Calculated properties

We ran PET-MAD-S 1.6 (machine-learned potential) on a (001)-oriented surface of Sn$_5$As$_4$P (I4/mmm, No. 139) (14.2 Å thick) and found that its surface energy is 0.5 J/m².
When a (010)-oriented surface of BaCu$_2$Ga$_5$ (Immm, No. 71) (14.2 Å thick) is calculated with DFT (r2SCAN), the surface energy is 0.9 J/m².
When a (010)-oriented surface of Mg$_3$SeTe$_2$ (Cc, No. 9) (13.3 Å thick) is calculated with WC (remark: doubtful: it includes the strain energy of another functional's geometry), the surface energy is 0.5 J/m².
When a (0001)-oriented surface of Rh$_2$In$_3$ (P$\bar{3}$m1, No. 164) (16.4 Å thick) is calculated with HSEsol (remark: doubtful: it includes the strain energy of another functional's geometry), the surface energy is 1.1 J/m².
When a (010)-oriented surface of Cu$_2$ZnSnSeTe$_3$ (Cm, No. 8) (12.7 Å thick) is calculated with GAM (remark: doubtful: it includes the strain energy of another functional's geometry), the surface energy is 0.4 J/m².
We ran HISS on the (110) surface of Hf2Nb2CN3 (P2/m) (13.3 Å film) (remark: doubtful: it includes the strain energy of another functional's geometry) and found that its surface energy is 2.2 J/m².
We ran HISS+SOC on a (100)-oriented surface of YAgS$_2$ (C2/m, No. 12) (13.0 Å thick) (remark: doubtful: it includes the strain energy of another functional's geometry) and found that its surface energy is 0.4 J/m².
We ran DFT (r2SCAN) on a (10$\bar{1}$0)-oriented surface of Cu$_2$Si (P$\bar{6}$2m, No. 189) (4.0 Å thick) and found that its surface energy is 1.3 J/m².
When a (100)-oriented surface of orthogersdorffite (NiAsS) (11.2 Å thick) is calculated with PET-OMat-S (machine-learned potential), the surface energy is 0.4 J/m².
When the (101) surface of Mn4Al3 (I4/mmm) (8.4 Å film) is calculated with DFT-PBEsol, the surface energy is 2.6 J/m².
We ran OFR2 on a (001)-oriented surface of Y$_2$Ta$_2$C$_3$ (C2/m, No. 12) (16.3 Å thick) (remark: doubtful: it includes the strain energy of another functional's geometry) and found that its surface energy is 1.9 J/m².
We ran HISS on a (100)-oriented surface of SrMg$_4$Ga$_2$ (Cmmm, No. 65) (9.0 Å thick) (remark: doubtful: it includes the strain energy of another functional's geometry) and found that its surface energy is 0.9 J/m².
We ran HISS on a (10$\bar{1}$0)-oriented surface of SrIrRh$_2$Ga$_4$ (R$\bar{3}$m, No. 166) (6.1 Å thick) (remark: doubtful: it includes the strain energy of another functional's geometry) and found that its surface energy is 1.5 J/m².
When a (100)-oriented surface of ZrNb$_2$N (P4/nmm, No. 129) (9.8 Å thick) is calculated with PET-MAD-S 1.6 (machine-learned potential), the surface energy is 2.6 J/m².
When a (110)-oriented surface of CV$_2$ (Pbcn, No. 60) (10.6 Å thick) is calculated with DFT-PBEsol, the surface energy is 3.4 J/m².
We ran r2SCAN+D3(BJ) on a (100)-oriented surface of CaY$_2$As$_2$ (P4/mbm, No. 127) (3.9 Å thick) and found that its surface energy is 1.6 J/m².
We ran DFT-PBEsol on the (100) surface of Mn2Fe3 (C2/m) (17.2 Å film) and found that its surface energy is 3.3 J/m².
We ran DFT (LDA) on the (0001) surface of Pd3In (P63/mmc) (15.9 Å film) (remark: doubtful: it includes the strain energy of another functional's geometry) and found that its surface energy is 1.7 J/m².
We ran DFT (r2SCAN) on a (110)-oriented surface of RuFeAl$_2$ (Fm$\bar{3}$m, No. 225) (6.2 Å thick) (remark: doubtful: it includes the strain energy of another functional's geometry) and found that its surface energy is 1.9 J/m².
We ran hybrid DFT (HSE06) on a (110)-oriented surface of NiCuTe (F$\bar{4}$3m, No. 216) (10.2 Å thick) (remark: doubtful: it includes the strain energy of another functional's geometry) and found that its surface energy is 0.7 J/m².
We ran DFT (r2SCAN) on a (001)-oriented surface of Au$_3$Ag$_4$In$_2$ (C2/m, No. 12) (8.2 Å thick) and found that its surface energy is 1.0 J/m².
When the (100) surface of Na2AgAsS4 (I-4) (10.5 Å film) is calculated with r2SCAN+rVV10 (remark: doubtful: it includes the strain energy of another functional's geometry), the surface energy is 0.3 J/m².
We ran optB88-vdW on a (001)-oriented surface of BaIn$_4$Ge$_2$ (P4$_2$/mnm, No. 136) (11.2 Å thick) (remark: doubtful: it includes the strain energy of another functional's geometry) and found that its surface energy is 0.5 J/m².
We ran BEEF-vdW on the (101) surface of Sc3PtNi2 (P4/mmm) (12.0 Å film) (remark: doubtful: it includes the strain energy of another functional's geometry) and found that its surface energy is 1.7 J/m².